rhombohedral H6NiO3F3 (space group R3m, No. 160) was studied in HSE03, where its magnetic moment equals 0.08 μB per atom.
tetragonal Al3IrFe2 (space group P4/mmm, No. 123) was studied in HLE17, where its magnetic moment equals 0.56 μB per atom.